First-principles data

compound  case  functional  remark  result
2×1-reconstructed Si(001) with rebonded SB steps and no spectator adsorbates  reaction Cl* + H* → HCl(g) (recombinative desorption) at two neighbouring rebonded atoms at a step's foot (Si-Cl and Si-H), 4.73 nm² slab cell  HSE06-D3(BJ)//r2SCAN+rVV10  r2SCAN+rVV10 missed its lab check on barriers; a structure isn't fully relaxed; no saddle was found; other bonds change too; the steps were kept buckled, though a level form with spins is lower in some methods  reaction barrier 3.08 eV
clean (110) InP  reaction AsH3(g) → AsH2* + H* (dissociative adsorption; AsH2 goes to the In atom and H to the P atom) at two bonded surface atoms (bare In and bare P), periodic cell with a 1.47 nm² cross section  HSE06-D3(BJ)//r2SCAN+rVV10  r2SCAN+rVV10 missed its lab check on barriers  forward barrier from the adsorbed state 1.12 eV; E(TS) − E(separated reactants) 0.32 eV; backward energy barrier 1.51 eV
(0001) surface of β-Si3N4 terminated by NH2 (6.0 nm⁻²) and NH (6.0 nm⁻²)  etch step (*N)2(*NH)SnF + H2O(g) → (*N)2SnF(OH)···*NH2 (H2O adding across the Sn-N back bond (to *NH); Sn in place of the reacting Si atom), periodic slab with a lateral area of 1.50 nm²  HSE06-D3(BJ)//r2SCAN+rVV10 with a CCSD(T) cluster correction  r2SCAN+rVV10 missed its lab check on barriers  forward barrier from the adsorbed state 0.71 eV; ΔE‡ measured from the separated reactants 0.31 eV; energy barrier for the reverse reaction 1.05 eV; ΔE‡_overall (maximum of E_j − E_i with state j after state i) 0.71 eV
amorphous WO3 surface bearing 4.1 OH groups per square nanometer, a model of the native oxide on W metal  reaction HfI4 → HfI3* + I*, lateral cell area: 1.46 nm²  rev-vdW-DF2//r2SCAN+rVV10  r2SCAN+rVV10 missed its lab check on barriers; from a constrained structure, not a true saddle; one patch of a glass that a learned potential made  activation energy E_a referenced to the adsorbed state 0.24 eV; transition-state energy referenced to the reactants at infinite separation -0.83 eV
α-cristobalite SiO2(101) with 4.9 single silanols per nm²  reaction O-HfCl3* + tBuOH → O-HfCl2(OtBu)* + HCl (co-reactant's ligand exchange; following O-H* + HfCl4 → O-HfCl3* + HCl; the grafted Hf is bonded to one O and one OH of the surface), 1.63 nm² cell  RPBE//r2SCAN+rVV10  r2SCAN+rVV10 missed its lab check on barriers  E_a (relative to the adsorbed state) 0.57 eV; apparent barrier referenced to separated reactants 0.52 eV; energy barrier of the reverse surface reaction, from adsorbed products 0.08 eV; energetic span δE, max(E_j − E_i) with state j after state i, desorption included 0.57 eV
clean Si(001)-2×1  reaction SiHCl3(g) → SiCl3* + H* (dissociative adsorption) at the two atoms of one dimer (bare Ge and bare Ge), 2.36 nm² cell  r2SCAN+rVV10  this method missed its lab check on barriers  E_a (relative to the adsorbed state) 0.59 eV; apparent barrier referenced to separated reactants 0.13 eV; activation energy for the back reaction 2.00 eV; overall barrier height, largest energy difference between any state and a later, higher one 0.59 eV
clean W(110)  reaction [C4H10O3Si]H* + MoCl5 → [C4H10O3Si]MoCl4* + HCl at a full inhibitor layer of butyltrihydroxysilane (bound by Si(nBu)(OH)3 → SiC4H11O3* + ½ H2; 5.4 per nm²), lateral cell area: 1.48 nm²  optB88-vdW//r2SCAN+rVV10  not checked against measurements; from a constrained structure, not a true saddle; the adsorbed precursor is ionized, so this holds only at about one per cell  activation energy E_a referenced to the adsorbed state 2.51 eV
bare α-MoO3(010)  ligand transfer O* + COCl2 → O-COCl* + Cl*, which hands Cl to a top Mo atom (originally bonded to 6 O), 1.29 nm² cell  rev-vdW-DF2//r2SCAN+rVV10  not checked against measurements; the slab may be too thin  activation energy E_a, referenced to the adsorbed state 1.66 eV; energy of the TS referenced to the separated reactants 1.41 eV; energy barrier for the back reaction 0.92 eV; maximum energy climb along the reaction path, from any state to a later one 1.66 eV
otherwise H-covered diamond(001)-2×1  reaction C2H4(g) → C2H4* (addition to dangling bonds; one C atom bonds to the bare site) at a bare C atom, neighbouring C capped by H, 1.01 nm² simulation cell  ωB97M-V//r2SCAN+rVV10 with a CCSD(T) cluster correction  r2SCAN+rVV10 missed its lab check on barriers  E_a (relative to the adsorbed state) 0.19 eV; apparent barrier referenced to separated reactants -0.02 eV; activation energy for the back reaction 1.15 eV; overall barrier height, largest energy difference between any state and a later, higher one 0.19 eV
clean Cu(111)  reaction AlMe2(OiPr) → AlMe2* + OiPr* (AlMe2(OiPr) = isopropoxodimethylaluminium), lateral cell area: 0.88 nm²  r2SCAN+rVV10  this method missed its lab check on barriers  activation energy E_a referenced to the adsorbed state 0.77 eV; transition-state energy referenced to the reactants at infinite separation -0.79 eV
unpassivated, adsorbate-free Si(001) surface, 2×1  reaction C (adatom) + Si (top layer) → C (top layer) + Si (adatom) (an adatom's exchange into the top layer), 2.36 nm² slab cell  RPBE//r2SCAN+rVV10  not checked against measurements  reaction barrier 0.87 eV; activation energy for the back reaction 1.34 eV
bare Ge(100) slab with p(2×2) buckled dimer rows  etch step CHF3(g) → CHF2 (on 1 Ge) + F (on 1 Ge) (CHF3 breaking its C-F bond), lateral cell area of 1.28 nm²  HSE06-D3(BJ)//r2SCAN+rVV10  not checked against measurements  activation energy E_a, referenced to the adsorbed state 1.27 eV; energy of the TS referenced to the separated reactants 1.05 eV; energy barrier for the back reaction 2.18 eV; maximum energy climb along the reaction path, from any state to a later one 1.27 eV